Fe2C in Pnnm | LDA | magnetic moment: 1.1 μB/atom [measured: Fe2C (ε): saturation moment per atom 1.15 μB]